Ru(0001), with a full layer of H in fcc hollows, C atom (in a molecule with no bond to the surface; bonded to 3 H and Si; one of 3 alike) of intact adsorbed trimethyl(pyrrolidino)silane, coverage 0.99 per nm²
functional: r2SCAN ΔSCF on r2SCAN+rVV10 geometries
remark: not checked against measurements
initial-state part of the C 1s shift (relative to C bonded to 3 H and Si in gaseous SiMe3(NC4H8), after adding the adsorbate-free surface's work function): 0.55 eV